{"formula": "amorphous mixed oxide of indium, gallium and zinc in the atomic proportions 2:1:1", "case": "O atom (bonded to 2 In, 1 Ga and 1 Zn at 1.94 to 2.23 Å), defect-free, quenched sample 4", "xc": "HSE06 on r2SCAN geometries", "remark": "such values missed their lab check; a learned potential made the glass", "¹⁷O quadrupole coupling C_Q (eQV_zz/h) [MHz]": 2.00}
{"formula": "amorphous mixed oxide of indium, gallium and zinc in the atomic proportions 4:2:3", "case": "O atom (bonded to 1 In, 1 Ga and 2 Zn at 1.88 to 2.34 Å), defect-free, quenched sample 3", "xc": "LAK on r2SCAN geometries", "remark": "such values missed their lab check; a learned potential made the glass", "¹⁷O quadrupole coupling C_Q (eQV_zz/h) [MHz]": -1.22}
{"formula": "amorphous mixed oxide of indium, gallium and zinc in the atomic proportions 2:1:2", "case": "O atom (bonded to 1 In, 1 Ga and 2 Zn at 1.86 to 2.19 Å), defect-free, quenched sample 3", "xc": "r2SCAN meta-GGA", "remark": "such values missed their lab check; a learned potential made the glass", "¹⁷O quadrupole coupling C_Q (eQV_zz/h) [MHz]": 2.72, "η (EFG)": 0.46}
{"formula": "InGaZnO4 in the amorphous phase", "case": "O atom (bonded to 2 In, 1 Ga and 1 Zn; 2.75 Å from the defect) at an O vacancy holding two H (charge 0; as two H on metals; the missing O was bonded to 2 Ga and 1 Zn; nearest metals Ga at 1.9 Å, Zn at 2.1 Å, Ga at 2.5 Å, Ga at 3.1 Å and Zn at 3.4 Å)", "xc": "r2SCAN meta-GGA", "remark": "such values missed their lab check; a learned potential made the glass", "¹⁷O quadrupole coupling C_Q (eQV_zz/h) [MHz]": -2.57, "η (EFG)": 0.53}
{"formula": "amorphous mixed oxide of indium, gallium and zinc in the atomic proportions 2:1:3", "case": "O atom (bonded to 2 In and 2 Zn; to 1 In and 3 Zn without the defect; 2.83 Å from the defect) at interstitial H (charge -1; as a hydroxyl; nearest metals Zn at 2.3 Å, Zn at 2.4 Å, Zn at 2.5 Å, In at 2.5 Å and Zn at 2.7 Å)", "xc": "HSE06 on r2SCAN geometries", "remark": "such values missed their lab check; a learned potential made the glass; it may ionize in a larger cell; metals trap two of the electrons, and in HSE06 such forms are almost never as stable as charge +1; includes a lasting rearrangement of the glass", "¹⁷O quadrupole coupling C_Q (eQV_zz/h) [MHz]": -2.75}
{"formula": "amorphous In-Ga-Zn oxide (In:Ga:Zn = 1:3:6)", "case": "O atom (neighbours Ga at 1.83 Å (which has 4 O), Zn at 2.05 Å (5 O), Zn at 2.06 Å (4 O), In at 2.20 Å (6 O); 3.7 Å from the defect) at an O vacancy holding one H (charge +1; as H on metal; the missing O was bonded to 2 In, 1 Ga and 1 Zn; nearest metals In at 1.8 Å, Zn at 2.2 Å, Ga at 2.2 Å, In at 2.5 Å and Zn at 3.4 Å)", "xc": "HSE06 on r2SCAN geometries", "remark": "such values missed their lab check; a learned potential made the glass; includes a lasting rearrangement of the glass", "¹⁷O quadrupole coupling C_Q (eQV_zz/h) [MHz]": -3.53, "η (EFG)": 0.56}
{"formula": "a-InZnO (In:Zn = 1:2)", "case": "O atom (bonded to 2 In and 2 Zn; to 3 In and 2 Zn without the defect; 3.41 Å from the defect) at an O vacancy (charge +2; the missing O was bonded to 4 In; nearest metals In at 2.4 Å, In at 2.4 Å, In at 2.5 Å, In at 2.7 Å and Zn at 3.0 Å)", "xc": "LAK on r2SCAN geometries", "remark": "such values missed their lab check; a learned potential made the glass; the structure isn't a minimum in HSE06", "¹⁷O quadrupole coupling C_Q (eQV_zz/h) [MHz]": -1.51}
{"formula": "amorphous mixed oxide of indium, gallium and zinc in the atomic proportions 1:1:2", "case": "O atom (bonded to 1 In, 1 Ga and 1 Zn at 1.83 to 2.11 Å), defect-free, quenched sample 2", "xc": "r2SCAN meta-GGA", "remark": "such values missed their lab check; a learned potential made the glass", "¹⁷O quadrupole coupling C_Q (eQV_zz/h) [MHz]": 5.86, "η (EFG)": 0.35}